revTPSS gives PtHg2 (P4/mmm) a lattice constant a of 4.727 angstrom and a unit-cell edge length c of 2.930 angstrom. In experiments on it, a = 4.675, c = 2.918 Å (PtHg2 type, tetragonal).
r2SCAN predicts that γ-InSe (R3m) has a lattice constant a of 4.040 angstrom and a unit-cell edge length c of 26.099 angstrom. When it is measured, a = 4 Å (rhombohedral, X-ray diffraction).